DFT results

Crystal	Symmetry	System	Theory	Remark	Result
CaCuO2	P4/mmm	Mo substituting for Cu, 1 in 8	PET-OMAD-S (machine-learned potential)	-	substitution energy -1.5 eV
HfTiN2O	I4mm, no. 107	vanadium dopant on a Ti site, on 1 of 5 sublattice sites	PBEsol+SOC	doubtful: the moment doesn't fit the electron count, so bands are partly filled on this k-mesh	net spin moment of the cell 0.778 μB; largest spin moment on one atom 0.629 μB; largest orbital moment on one atom, in size 0.014 μB